Calculated properties

Task: estimate the PBEsol result for W3MoO12 [I4mm] (+1.5% biaxial strain in the (100) plane, other dimensions held) (remark: doubtful).
Answer: effective mass of electrons 0.23 m0

Task: estimate the PBEsol result for Ge2 Si3 Sn1 [Imm2, #44] (-0.8% uniaxial strain along [100]).
Answer: strain energy 0.616 meV per atom and σ (uniaxial, tension positive) -1.019 GPa